[DFT-LDA] P21/c HfO2 with 12.5% of the cations replaced by Al, charge-balanced by O vacancies at 3.12% site concentration, in-plane lattice fixed to the polar phase's (001) plane at +2% biaxial strain, most stable orientation of this phase, one Hf28Al4O62 special quasirandom structure (remark: not checked against measurements): mean static permittivity (at fixed strain) = 17.8, static permittivity normal to the film (at fixed strain, with its long axis in the film's plane and its twofold axis in the film's plane) = 19.6, mean optical permittivity = 4.79, lowest principal static permittivity (at fixed strain) = 14.8, middle principal static permittivity (at fixed strain) = 19.0, highest principal static permittivity (at fixed strain) = 19.7
[r2SCAN+rVV10] noncentrosymmetric orthorhombic Pca2₁ polymorph of HfO2, (001) thin film under +2% biaxial strain (remark: not checked against measurements): mean static permittivity (at fixed strain) = 23.2, static permittivity normal to the film (at fixed strain) = 23.1, mean optical permittivity = 4.72, static permittivity along the long axis a (at fixed strain) = 20.0, static permittivity along b (at fixed strain) = 26.5, static permittivity along the polar axis c (at fixed strain) = 23.1
[r2SCAN meta-GGA] m-ZrO2 (P21/c) with 12.5 cat.% Si filling consecutive cation layers one by one along the polar phase's a axis, Zr28Si4O64 supercell, cell shape and volume relaxed to zero stress: mean static permittivity (at fixed strain) = 19.7, lowest principal static permittivity (at fixed strain) = 16.0, middle principal static permittivity (at fixed strain) = 20.9, highest principal static permittivity (at fixed strain) = 22.2
[DFT-LDA] P42/nmc-phase HfO2 with 1.56% O-site vacancies left uncompensated, constrained to polar-phase (001) (ε_biaxial = -2%), own most stable orientation, Hf32O63 per cell (remark: the same calculation in r2SCAN+rVV10 missed its lab check; functionals disagree widely): mean static permittivity (at fixed strain) = 56.6, static permittivity normal to the film (at fixed strain, with its fourfold axis along the film's normal) = 17.9, lowest principal static permittivity (at fixed strain) = 17.9, middle principal static permittivity (at fixed strain) = 63.2, highest principal static permittivity (at fixed strain) = 88.9
[r2SCAN+rVV10] Gd-doped tetragonal (P42/nmc) HfO2 with Gd on 6.25% of cation sites and compensating vacancies on 1.56% of O sites, in-plane lattice fixed to the polar phase's (001) plane at +2% biaxial strain, most stable orientation of this phase, one Hf30Gd2O63 special quasirandom structure (remark: this method missed its lab check; the tetragonal cell is distorted, and is tetragonal only on average): mean static permittivity (at fixed strain) = 26.4, static permittivity normal to the film (at fixed strain, with its fourfold axis in the film's plane) = 26.9, lowest principal static permittivity (at fixed strain) = 17.1, middle principal static permittivity (at fixed strain) = 26.5, highest principal static permittivity (at fixed strain) = 35.5
[r2SCAN meta-GGA] tetragonal HfO2:Si (P42/nmc, Si at 6.25% of cations), in-plane lattice fixed to the polar phase's (001) plane at 0% biaxial strain, most stable orientation of this phase, one Hf30Si2O64 special quasirandom structure (remark: the same calculation in r2SCAN+rVV10 missed its lab check; the tetragonal cell is distorted, and is tetragonal only on average): mean static permittivity (at fixed strain) = 27.8, static permittivity normal to the film (at fixed strain, with its fourfold axis in the film's plane) = 32.0, lowest principal static permittivity (at fixed strain) = 18.6, middle principal static permittivity (at fixed strain) = 30.4, highest principal static permittivity (at fixed strain) = 34.4
[DFT (PBEsol)] P21/c ZrO2 with 6.25% of the cations replaced by Ga, charge-balanced by O vacancies at 1.56% site concentration, in-plane lattice fixed to the polar phase's (001) plane at -1% biaxial strain, most stable orientation of this phase, one Zr30Ga2O63 special quasirandom structure (remark: not checked against measurements): mean static permittivity (at fixed strain) = 20.2, static permittivity normal to the film (at fixed strain, with its long axis along the film's normal and its twofold axis in the film's plane) = 17.3, mean optical permittivity = 5.26, lowest principal static permittivity (at fixed strain) = 16.9, middle principal static permittivity (at fixed strain) = 21.5, highest principal static permittivity (at fixed strain) = 22.2
[r2SCAN+rVV10 with PBEsol's Born charges and ε∞] perovskite BaTiO3, (110) film at -2% biaxial strain, space group Amm2, pseudocubic axes a ≤ b, single domain at 0 K and fixed strain (remark: this method missed its lab check; the cell is polar, so this may be a frozen ferroelectric's response): mean static permittivity = 122, static permittivity normal to the film = 34.7, static permittivity along a = 41.0, static permittivity along b = 41.2, static permittivity along c = 284